{"formula": "amorphous WO₃ with 4.1 OH/nm² (model of the native oxide on W)", "case": "bis(cyclopentadienyl)ruthenium adsorbed, 1.46 nm² cell", "xc": "r²SCAN+rVV10", "remark": "one patch of a glass that a learned potential made", "shortest ruthenium–hydrogen distance, from the molecule to the surface [Å]": 2.39, "total Bader charge of the adsorbed molecule [e]": 0.15}
{"formula": "amorphous TiO₂ surface bearing 4.1 OH groups per nm²", "case": "(benzene)(1,3-cyclohexadiene)ruthenium adsorbed, 1.46 nm² cell", "xc": "r²SCAN+rVV10", "remark": "one patch of a glass that a learned potential made", "shortest ruthenium–hydrogen distance, from the molecule to the surface [Å]": 2.56, "total Bader charge of the adsorbed molecule [e]": 0.11}
{"formula": "β-Si₃N₄(0001) with 6.0 OH/nm² and 6.0 NH/nm²", "case": "(2,4-dimethylpentadienyl)(ethylcyclopentadienyl)ruthenium adsorbed, 1.50 nm² cell", "xc": "r²SCAN+rVV10", "remark": "the slab has a lower form", "shortest ruthenium–hydrogen distance, from the molecule to the surface [Å]": 2.46, "total Bader charge of the adsorbed molecule [e]": 0.08}
{"formula": "amorphous SiO₂ surface bearing 4.1 OH groups per nm²", "case": "tricarbonyl(trimethylenemethane)ruthenium adsorbed on a full inhibitor layer of tris(dimethylamino)(methyl)silane (bound by SiMe(NMe2)3 + H* → SiC5H15N2* + C2H7N; 1.4 per nm²), less one molecule per cell,, 1.45 nm² cell", "xc": "r²SCAN+rVV10", "remark": "one patch of a glass that a learned potential made; the slab has a lower form", "shortest ruthenium–hydrogen distance, from the molecule to the surface [Å]": 2.77, "height of the precursor Ru atom above the topmost heavy atom of the undisturbed layer [Å]": -0.4, "total Bader charge of the adsorbed molecule [e]": 0.03}